DFT results

At the r²SCAN+rVV10 level, Bi₃AlS₆ in Cmc2₁ shows a bismuth 6s occupation number per atom of 2.0, a Bi 6s-band center vs. VBM (occupied states) of -9.70 eV, a bismuth 6p occupation number per atom of 2.1, an aluminum 3p occupation number per atom of 1.7, a sulfur 3p occupation number per atom of 4.7 and a S 3p-band center vs. VBM (occupied states) of -2.10 eV.
According to r²SCAN+U, AgFeF₄ in Pmna has a silver 4d occupation number per atom of 9.9, an Ag 4d-band center vs. VBM (occupied states) of -1.03 eV, an iron 3d occupation number per atom of 5.5, a Fe 3d-band center vs. VBM (occupied states) of -6.84 eV, a fluorine 2p occupation number per atom of 5.7 and a F 2p-band center vs. VBM (occupied states) of -4.20 eV.
At the r²SCAN+rVV10 level, C₁₀H₁₀Br₂Cl₄CuN₂ in P1̄ shows a carbon 2p occupation number per atom of 2.6, a C 2p-band center vs. VBM (occupied states) of -5.48 eV, a bromine 4p occupation number per atom of 4.9, a Br 4p-band center vs. VBM (occupied states) of -2.59 eV, a chlorine 3p occupation number per atom of 5.6 and a Cl 3p-band center vs. VBM (occupied states) of -1.66 eV.
At the r²SCAN level, CeReB₄ in Pbam shows a cerium 5d occupation number per atom of 2.3, an occupied Ce 5d band centre relative to E_F of -4.02 eV, a cerium 4f occupation number per atom of 1.0, an occupied Ce 4f band centre relative to E_F of -1.13 eV, a rhenium 5d occupation number per atom of 5.6 and an occupied Re 5d band centre relative to E_F of -3.16 eV.
At the r²SCAN level, Sr₂InGa₂ in P4/mbm shows an indium 5s occupation number per atom of 1.2, an occupied In 5s band centre relative to E_F of -5.20 eV, an indium 5p occupation number per atom of 2.5, an occupied In 5p band centre relative to E_F of -1.77 eV, a gallium 4s occupation number per atom of 1.4 and an occupied Ga 4s band centre relative to E_F of -5.89 eV.
According to r²SCAN, CeZnSn in P63/mmc has a tin 5s occupation number per atom of 1.4, an occupied Sn 5s band centre relative to E_F of -7.61 eV, a tin 5p occupation number per atom of 3.4 and an occupied Sn 5p band centre relative to E_F of -2.19 eV.
At the r²SCAN level, glaserite-type K₃NaMo₂O₈ in P3̄m1 shows a potassium 3p occupation number per atom of 6.0, a K 3p-band center vs. VBM (occupied states) of -11.04 eV, a molybdenum 4d occupation number per atom of 3.5, a Mo 4d-band center vs. VBM (occupied states) of -3.07 eV, an oxygen 2p occupation number per atom of 4.9 and an O 2p-band center vs. VBM (occupied states) of -1.34 eV.
At the r²SCAN level, ScNi4Ag in F-43m shows a scandium 3d occupation number per atom of 2.0, an occupied Sc 3d band centre relative to E_F of -2.29 eV, a nickel 3d occupation number per atom of 8.9, an occupied Ni 3d band centre relative to E_F of -1.84 eV, a silver 4d occupation number per atom of 9.8 and an occupied Ag 4d band centre relative to E_F of -5.05 eV.
At the r²SCAN level, Zn3B7O13Cl in R3c shows a chlorine 3p occupation number per atom of 5.7 and a Cl 3p-band center vs. VBM (occupied states) of -2.09 eV.
According to r²SCAN, Y₂Pt₄AgGa₃ in P4̄m2 has an yttrium 4d occupation number per atom of 1.9, an occupied Y 4d band centre relative to E_F of -2.96 eV, a platinum 5d occupation number per atom of 9.0, an occupied Pt 5d band centre relative to E_F of -3.67 eV, a silver 4d occupation number per atom of 9.7 and an occupied Ag 4d band centre relative to E_F of -5.11 eV.
At the r²SCAN level, Ba₅Mg in P4/mmm shows a barium 5p occupation number per atom of 6.0 and an occupied Ba 5p band centre relative to E_F of -14.74 eV.
According to r²SCAN, MgTiNi2Bi2 in I-42d has a titanium 3d occupation number per atom of 2.9, a Ti 3d-band center vs. VBM (occupied states) of -1.96 eV, a nickel 3d occupation number per atom of 9.0, a Ni 3d-band center vs. VBM (occupied states) of -2.27 eV, a bismuth 6s occupation number per atom of 1.7 and a Bi 6s-band center vs. VBM (occupied states) of -11.81 eV.